Crystal & Symmetry & Functional & Bandgap calculated with spin–orbit coupling (SOC) [eV] \\
\hline
Ta3Nb3Ru2 & Immm & r²SCAN & 0.00 \\